Calculated properties

We ran DFT-r2SCAN on the (1 1 0) face of Ag5Cd5Sr2 in Cmmm and found that its E_surf is 0.72 J/m².
We ran DFT-r2SCAN on the (10-11) face of LuP4Ru6 in P-6m2 and found that its E_surf is 2.11 J/m².
When the (1 3 0) face of AlHf3O in Cmcm is calculated with DFT-r2SCAN, the E_surf is 1.71 J/m².
When the (113) surface of WNi6Al in P4/mmm (no spin) is calculated with DFT-r2SCAN, the E_surf is 2.38 J/m².
When the (1 0 0) face of zinc-blende indium(III) antimonide is calculated with DFT-r2SCAN, the E_surf is 0.57 J/m².
When the (0 0 1) face of BFe5Ge2 in I4/mcm is calculated with DFT-r2SCAN, the E_surf is 1.27 J/m².
We ran DFT-PBEsol on the (001) surface of Cu2TeSe2 in C2/m (remark: perhaps lowered by a distortion) and found that its E_surf is 0.05 J/m².
When the (1 0 1) face of AsBiIn2 in I-42d is calculated with r2SCAN+rVV10, the E_surf is 0.64 J/m².
We ran DFT-r2SCAN on the (0 1 1) face of La7O30Ta3W4 in P-1 and found that its E_surf is 0.61 J/m².
We ran r2SCAN+rVV10 on the (1 1 1) face of orthorhombic potassium tetrathioantimonate and found that its E_surf is 0.34 J/m².
We ran DFT-r2SCAN on the (1 1 0) face of Fe13Tc3 in Amm2 and found that its E_surf is 2.71 J/m².
We ran DFT-r2SCAN on the (101) surface of BaSr4O5 in C2/m and found that its E_surf is 0.56 J/m².
We ran r2SCAN+U on the (01-12) face of MgNi4O8 in R-3m (remark: may be polar) and found that its E_surf is 1.18 J/m².
We ran r2SCAN+rVV10 on the (3 3 1) face of cubic strontium dichloride and found that its E_surf is 0.38 J/m².
We ran DFT-r2SCAN on the (20-21) face of Be2Co3Lu in P6/mmm and found that its E_surf is 2.33 J/m².
We ran DFT-r2SCAN on the (10-13) face of O15Sr5Ta4 in P-3m1 and found that its E_surf is 1.13 J/m².